{"formula": "CuTl3Sb2Te2", "sg": "P-4m2", "xc": "r²SCAN", "cell volume per atom [A^3/atom]": 34.5}
{"formula": "In3Sn2GeSb3", "sg": "R3", "xc": "PBEsol+D3(BJ)", "cell volume per atom [A^3/atom]": 25.7}
{"formula": "intermetallic TiPd3Zn2", "sg": "P4/mmm", "xc": "r2SCAN+D3(BJ)", "cell volume per atom [A^3/atom]": 14.1}
{"formula": "CoNiGe4 (cobalt nickel germanide)", "sg": "R-3m", "case": "pressurized to 5 GPa", "xc": "r²SCAN", "cell volume per atom [A^3/atom]": 14.4}
{"formula": "InGaSSe", "sg": "Pm", "xc": "SCAN+rVV10", "cell volume per atom [A^3/atom]": 25.4}
{"formula": "BiSb3Se4Te2", "sg": "Cm", "xc": "rVV10", "cell volume per atom [A^3/atom]": 30.6}
{"formula": "Pt5Ni", "sg": "P4/mmm", "xc": "AM05", "cell volume per atom [A^3/atom]": 14.2}
{"formula": "Hf2Nb2CN3", "sg": "Pmmm", "xc": "PET-OMAD-S (machine-learned potential)", "cell volume per atom [A^3/atom]": 11.1}